Calculations on W on Si's site at the C core of the basal 90° Shockley partial in SiC (space group P63mc) (4H polytype, Burgers vector 1/3⟨1-100⟩, line along ⟨11-20⟩, glide plane (0001), core structure: glide set, with the single-period reconstruction, one defect per 12.3 Å of line) with r2SCAN (remark: not checked against measurements) yield a bulk defect level (+2/+1) above Ev of 0.76 eV and a bulk defect level (+1/0) above Ev of 1.34 eV.